According to r2SCAN+rVV10 with HSE06 band edges, Sr₄As₂O(001) on tungsten diselenide (0001) has a valence offset (film less substrate) of 0.821 eV and a conduction offset (film less substrate) of 1.15 eV.
According to r2SCAN+rVV10 with HSE06 band edges, AlGaN₂(100) [wurtzite (11-20)] on calcium metaniobate (010) has a valence offset (film less substrate) of 1.52 eV and a conduction offset (film less substrate) of 0.621 eV.
According to r2SCAN+rVV10 with HSE06 band edges, BaMg₂Bi₂(0001) on beryllium oxide (112̄0) has a valence offset (film less substrate) of 5.78 eV and a conduction offset (film less substrate) of -3.24 eV.
At the r2SCAN+rVV10 with HSE06 band edges level, cubic copper(I) iodide (100) on aluminum tetraoxycarbide (010) shows a valence offset (film less substrate) of 2.73 eV and a conduction offset (film less substrate) of 0.0795 eV.
According to r2SCAN+rVV10 with HSE06 band edges, Pnma SrY2O4(100) on C2/m Gd3BiO3(001) (remark: 4f levels left out) has a valence offset (film less substrate) of -4.53 eV and a conduction offset (film less substrate) of 0.147 eV.
At the r2SCAN+rVV10 with HSE06 band edges level, Ba₂PCl(0001) on gallium arsenide (111)B shows a valence offset (film less substrate) of -0.359 eV and a conduction offset (film less substrate) of 0.150 eV.
According to r2SCAN+rVV10 with HSE06 band edges, antimony trisulfide (100) on BaCu₂O₂(001) has a valence offset (film less substrate) of 0.0652 eV and a conduction offset (film less substrate) of -0.734 eV.
At the r2SCAN+rVV10 with HSE06 band edges level, P-3m1 MgCl2(0001) on Fdd2 PdF4(100) shows a valence offset (film less substrate) of 1.51 eV and a conduction offset (film less substrate) of 5.56 eV.
According to r2SCAN+rVV10 with HSE06 band edges, P63mc AlN(10-10) on I41/amd YPO4(110) has a valence offset (film less substrate) of 1.86 eV and a conduction offset (film less substrate) of -0.362 eV.
According to r2SCAN+rVV10 with HSE06 band edges, scandium(III) sulfide (001) on copper gallium sulfide (110) has a valence offset (film less substrate) of -0.681 eV and a conduction offset (film less substrate) of -0.933 eV.
At the r2SCAN+rVV10 with HSE06 band edges level, potassium tantalate (110) on copper indium diselenide (110) shows a valence offset (film less substrate) of -2.87 eV and a conduction offset (film less substrate) of -0.178 eV.
At the r2SCAN+rVV10 with HSE06 band edges level, lead iodide (0001) [4H polytype] on RbSmS₂(101̄4) (remark: 4f levels left out) shows a valence offset (film less substrate) of -1.28 eV and a conduction offset (film less substrate) of -2.17 eV.
At the r2SCAN+rVV10 with HSE06 band edges level, aluminum phosphate (0001) on tungsten diselenide (0001) shows a valence offset (film less substrate) of -3.36 eV and a conduction offset (film less substrate) of 3.07 eV.
At the r2SCAN+rVV10 with HSE06 band edges level, magnesium tungstate (010) on tellurium trioxide (101̄1) shows a valence offset (film less substrate) of 0.800 eV and a conduction offset (film less substrate) of 2.47 eV.
According to r2SCAN+rVV10 with HSE06 band edges, Ag₂BaSnS₄(001) on rubidium bromide (100) has a valence offset (film less substrate) of 1.89 eV and a conduction offset (film less substrate) of -2.15 eV.
At the r2SCAN+rVV10 with HSE06 band edges level, magnesium titanate (101̄4) on indium phosphide (110) shows a valence offset (film less substrate) of -3.28 eV and a conduction offset (film less substrate) of 0.609 eV.